DFT results

monoclinic Ag₂Hf₂NbPO₁₀ [C2] by HSE06 (remark: doubtful: it includes the strain energy of another functional's geometry) -> energy of mixing from AgHfPO5 and AgHfNbO5 in the C2/c structure 12.65 meV/atom